Mg₃MnO₄ (Cmmm) by rigid-ion Morse (force field) -> volume 9.9 Å³ per atom
AgCu2AsSe4 (P-42m) by GGA-PBEsol -> formation energy from the elements 0.02 eV/atom
CoNi₃Se₄ (P4̄3m) by BLYP -> electronic density of states near the Fermi level (within about 0.2 eV) 0.757 states/eV per atom, spin polarization ratio near the Fermi energy 33.96 %, largest atomic spin magnetic moment 1.037 μ_B
Pb₄SnSe₂Te₃ (R3m) by GFN1-xTB (tight binding) -> G_H 50.71 GPa, E_Hill 129.8 GPa, elastic stiffness c11 167.4 GPa, elastic stiffness c12 40.41 GPa, elastic stiffness c13 86.97 GPa, elastic stiffness c33 123.1 GPa
PtTeSe (Pmn2₁) by r²SCAN -> volume 23.4 Å³ per atom
YScGa₆ (P4/mmm) by r²SCAN -> formation energy from the elements -0.53 eV/atom
TaW₃ (Immm), -3% equibiaxial strain in (100) by WC -> electronic density of states near the Fermi level (within about 0.2 eV) 0.394 states/eV per atom, ⟨v_F⟩ 7.995 10⁵ m/s
MnGe (P6/mmm), ferromagnetic order by r²SCAN -> cell length a 5.074 Å, c 4.089 Å, ρ 6.970 g/cm^3, nearest-neighbor distance averaged over all atoms 2.519 Å
C₃S₈ (P1̄), at 6 GPa by optPBE-vdW -> calculated band gap 0.92 eV
Ba₂IrCuAl₄ (Amm2), -1.2% equibiaxial strain in (100) by PET-OMat-S (machine-learned potential) -> volume 23.8 Å³ per atom
CrFe₂ZnN (P4/mmm) by GGA-PBEsol -> lowest ω_opt(Γ) (< 0 if imaginary) 152.6 cm-1
ordered RbZn₀.₅Hg₀.₅F₃ (Fm3̄m) by GGA-PBEsol -> ρ 5.702 g/cm^3, nearest-neighbor distance averaged over all atoms 2.256 Å, cell length a 8.625 Å, ⟨d_NN⟩ (Zn site, 6-fold coordination) 2.024 Å
GdPd₂Al₃ (P6/mmm) by WC -> magnetic moment per atom 1.18 Bohr magnetons per atom
BiGaSeO6 (P312), on the lattice of BiGaTeO6 by r²SCAN (remark: doubtful) -> CBM effective mass 0.48 m0
LaTeSe₂O (P4/nmm), +2.25% equibiaxial strain in (001) by r2SCAN+rVV10 -> electronic density of states near the Fermi level (within about 0.2 eV) 0.173 states/eV per atom
SrHOCl (P6₃mc) by HSE (remark: doubtful) -> direction-averaged hole mass m_h (harmonic mean) 1.800 m0
Nb₃Pd₄ (I4/mmm) by SG4 -> volume 15.9 Å³ per atom
Sc5SiTe4 (I4/m) by r2SCAN+SOC -> electronic density of states near the Fermi level (within about 0.2 eV) 0.593 states/eV per atom
Zn3P2O8 (Cmce) by r²SCAN -> direction-averaged hole mass m_h (harmonic mean) 2.589 m0
MgScRhPt (P42/mmc) by RPA@r2SCAN -> energy relative to the F4̄3m ordering 0.716 meV/atom
quaternary Heusler MnFeCoGa by GGA-PBEsol -> volume 11.1 Å³ per atom
Nb₃VO₁₀ (Pm) by HISS -> calculated band gap 3.85 eV
UTl3 (Pm-3m) by r²SCAN -> magnetic moment per atom 0.00 Bohr magnetons per atom
Hf5Mn4Cu (P4/mmm), +2.4% uniaxial strain along [110] by GGA-PBEsol (remark: doubtful) -> magnetic moment per atom 0.19 Bohr magnetons per atom
W3Hf2Ta3C8 (P2/m) by r²SCAN -> calculated band gap 0.00 eV
ordered Mg₀.₂₅Cd₀.₇₅TiBi (Amm2) by r²SCAN (remark: doubtful) -> electronic density of states near the Fermi level (within about 0.4 eV) 0.558 states/eV per atom
Na₄ZnP₂ (R3̄m) by GGA-PBEsol -> direction-averaged hole mass m_h (harmonic mean) 0.816 m0
rock-salt NpP by HSE -> volume 22.6 Å³ per atom
CrS (P6₃/mmc), +2.4% equibiaxial strain in (0001) by PBEsol+DMFT -> largest paramagnetic-state d-shell local moment at long times 3.045 μ_B, maximum equal-time d-shell moment 3.364 μ_B
Pb₂CdS₂Se (C2/m) by SOGGA -> CBM effective mass 0.18 m0
Ta₃Ni₂ (I4/mmm) by r²SCAN -> electronic density of states near the Fermi level (within about 0.2 eV) 0.701 states/eV per atom
C26H16Te2 (P2/c) by HSE06+D3(BJ) -> calculated band gap 2.83 eV